Simulation summary

formula, symmetry, system, functional, result
perovskite GdScO3, -, -, r²SCAN+rVV10, calculated band gap 4.64 eV
TaRu3, P-6m2, (0001) face, r²SCAN, surface energy 2.56 J/m2
RuNb7Si8O32, I-42m, -, GGA-PBEsol, volume 10.6 Å³/atom
Pr2CuGa3, P6/mmm, -, r²SCAN, shear modulus 43 GPa; Young's modulus 107 GPa